First-principles data

AuIrMo₆ (Pm3̄) (+3% biaxial strain in the (110) plane, other dimensions held) was studied in PET-OMAD-S (machine-learned potential), where its strain energy Es equals 45.86 meV/atom and its average in-plane normal stress (+ tensile, − compressive) equals 14.97 GPa.

tetragonal perovskite potassium niobium oxide (-1.5% uniaxial strain along [110]) was studied in PBEsol, where its strain energy Es equals 2.300 meV/atom and its applied uniaxial stress (σ > 0 for tension) equals -3.908 GPa.